Calculated properties

1. reaction HCOOH* → HCO* + OH* on Ir(111) precovered with 1.9 hfac per nm², 1.61 nm² cell, hfac: hexafluoroacetylacetonate: RPBE//rev-vdW-DF2 (remark: not checked against measurements; the layer rearranges into a higher form than its reference, and a lower one may exist) Δ_rE for separately adsorbed species 0.67 eV